{"formula": "Pt₃Ir₄Fe₂", "sg": "C2/m, monoclinic", "xc": "HSE06", "remark": "not the ground state", "density of states within about 0.4 eV of the Fermi energy [states/eV per atom]": 0.610, "near-EF spin polarization [%]": -5.42, "largest on-site spin moment [Bohr magnetons]": 3.650}
{"formula": "Mo₂LaSi₂C", "sg": "P4/mmm, tetragonal", "case": "tin incorporated on the silicon sublattice (SnSi), 1 in every 8 substituted", "xc": "PBEsol", "density of states within about 0.4 eV of the Fermi energy [states/eV per atom]": 0.525}
{"formula": "Ti2CrIr", "sg": "Fm-3m", "case": "V substituting for Cr, 12.5% V", "xc": "r²SCAN", "density of states within about 0.4 eV of the Fermi energy [states/eV per atom]": 0.620, "near-EF spin polarization [%]": -72.95, "net spin magnetisation per cell [Bohr magnetons]": 7.659, "largest on-site spin moment [Bohr magnetons]": 2.179}
{"formula": "HfLaGe₃", "sg": "P6₃/mmc, hexagonal", "case": "neutral helium in an interstitial position (Heᵢ), 30-atom supercell", "xc": "PBEsol", "density of states within about 0.4 eV of the Fermi energy [states/eV per atom]": 0.263}
{"formula": "InPd₅Se", "sg": "P4/mmm, tetragonal", "case": "sulfur incorporated on the selenium sublattice (SSe), 1 in every 4 substituted", "xc": "r²SCAN", "density of states within about 0.4 eV of the Fermi energy [states/eV per atom]": 0.405}
{"formula": "Al₃ZnAg₄Sr₂", "sg": "P4̄m2, tetragonal", "case": "thallium incorporated on the aluminum sublattice (TlAl) (4-fold site), 1 in every 12 substituted", "xc": "r2SCAN+D3(BJ)-ATM+SOC", "density of states within about 0.4 eV of the Fermi energy [states/eV per atom]": 0.505}
{"formula": "Nb₃Se₄", "sg": "P6₃/m, hexagonal", "case": "palladium incorporated on the niobium sublattice (PdNb), 1 in every 12 substituted", "xc": "GFN1-xTB (tight binding)", "density of states within about 0.4 eV of the Fermi energy [states/eV per atom]": 0.976}
{"formula": "La2TiIr3Si4", "sg": "C222", "case": "Zn substituting for Si (site 2 of 3), 1 in 12", "xc": "PBEsol", "density of states within about 0.4 eV of the Fermi energy [states/eV per atom]": 0.661}
{"formula": "InTe", "sg": "Fm-3m", "case": "Sn substituting for In, 1 in 16", "xc": "HSE06", "density of states within about 0.4 eV of the Fermi energy [states/eV per atom]": 0.398}
{"formula": "CdAl₃Pd₁₂", "sg": "Im3̄m, cubic", "xc": "mBEEF", "density of states within about 0.4 eV of the Fermi energy [states/eV per atom]": 0.737}
{"formula": "GaCr₄", "sg": "I4/m, tetragonal", "xc": "r²SCAN", "remark": "doubtful: the average over energy may be far from the value at the Fermi level itself, and can even change the other way", "density of states within about 0.4 eV of the Fermi energy [states/eV per atom]": 0.632}
{"formula": "Fe₃VZn₂O₈", "sg": "R3̄m, rhombohedral", "case": "fluorine incorporated on the oxygen sublattice (F_{O}) (next to 3 Fe and 1 Zn), 1 in every 16 substituted", "xc": "r²SCAN", "remark": "doubtful: the cells may differ in a second way, such as a distortion that only some of them made, so their differences needn't come from the stated change", "density of states within about 0.4 eV of the Fermi energy [states/eV per atom]": 0.361, "near-EF spin polarization [%]": -10.14, "net spin magnetisation per cell [Bohr magnetons]": 31.95, "largest on-site spin moment [Bohr magnetons]": 4.002}
{"formula": "Ca2Ir4InGe3", "sg": "C222", "case": "As substituting for Ge (5-fold site), 1 in 9", "xc": "optB88-vdW", "density of states within about 0.4 eV of the Fermi energy [states/eV per atom]": 0.402}
{"formula": "GaPd₂Sr", "sg": "C2/m, monoclinic", "xc": "r²SCAN", "density of states within about 0.4 eV of the Fermi energy [states/eV per atom]": 0.380}
{"formula": "Ga₅Pd₂Sr", "sg": "Immm, orthorhombic", "case": "sodium incorporated on the strontium sublattice (NaSr), 1 in every 4 substituted", "xc": "r2SCAN+SOC", "density of states within about 0.4 eV of the Fermi energy [states/eV per atom]": 0.308}
{"formula": "ZrHf₅C₄N₂", "sg": "P3m1, trigonal", "case": "neutral carbon-on-nitrogen antisite defect (CN) (site 1 of 2), 48-atom supercell", "xc": "HSE06", "density of states within about 0.4 eV of the Fermi energy [states/eV per atom]": 0.141}
{"formula": "YbCuPbSe3", "sg": "Cmcm", "case": "Ag substituting for Cu, 1 in 6", "xc": "r2SCAN+SOC", "density of states within about 0.4 eV of the Fermi energy [states/eV per atom]": 1.794}
{"formula": "PdWSi", "sg": "Pnma, orthorhombic", "xc": "optB86b-vdW", "density of states within about 0.4 eV of the Fermi energy [states/eV per atom]": 0.612}
{"formula": "InIr₂Zr", "sg": "P4/mmm, tetragonal", "case": "neutral iridium-on-indium antisite defect (IrIn), 32-atom supercell", "xc": "HISS", "density of states within about 0.4 eV of the Fermi energy [states/eV per atom]": 0.242}
{"formula": "ScPd", "sg": "Pm-3m", "case": "neutral O interstitial, 32-atom cell", "xc": "r²SCAN", "density of states within about 0.4 eV of the Fermi energy [states/eV per atom]": 0.623}
{"formula": "Mo₂NbTi", "sg": "Fm3̄m, cubic", "case": "neutral vacant titanium site (VTi), 32-atom supercell", "xc": "SG4", "density of states within about 0.4 eV of the Fermi energy [states/eV per atom]": 1.069}
{"formula": "PdNdSb₂", "sg": "P4/nmm, tetragonal", "xc": "MS-PBEl", "density of states within about 0.4 eV of the Fermi energy [states/eV per atom]": 1.180, "near-EF spin polarization [%]": 49.54, "largest on-site spin moment [Bohr magnetons]": 2.817}
{"formula": "ScHfPd4Ga2", "sg": "P-6m2", "case": "W substituting for Hf, 1 in 4", "xc": "r2SCAN+SOC", "density of states within about 0.4 eV of the Fermi energy [states/eV per atom]": 0.509}
{"formula": "PdPt₃Co₄", "sg": "P4/mmm, tetragonal", "case": "iron incorporated on the platinum sublattice (FePt) (site 2 of 2), 16.7% Fe doping", "xc": "PBEsol", "density of states within about 0.4 eV of the Fermi energy [states/eV per atom]": 1.147, "near-EF spin polarization [%]": -56.36, "net spin magnetisation per cell [Bohr magnetons]": 19.45, "largest on-site spin moment [Bohr magnetons]": 2.785}